Computed values

wurtzite MgSe, S_Se, 1 in 18 / r2SCAN / a-axis length: 4.205 Å / unit cell dimension c: 6.784 Å / avg. dopant–NN distance (4 neighbors): 2.474 Å / lattice volume change on a per-atom basis: -0.821 %
marcasite-type RuN2(1 0 0) surface, 10.2 Å film / HSE06 / density of states within about 0.2 eV of the Fermi energy: 0.291 states/eV per atom
tetragonal SrNbO3(1 0 0) surface, 8.5 Å film / r2SCAN / mean nearest-neighbour distance: 2.080 Å / film thickness (nucleus to nucleus): 7.627 Å / shortest interatomic distance: 1.872 Å
Au5Ag4(1 0 0) surface [I4/mmm, No. 139], 13.0 Å film / HSE06 (remark: doubtful) / density of states within about 0.2 eV of the Fermi energy: 0.186 states/eV per atom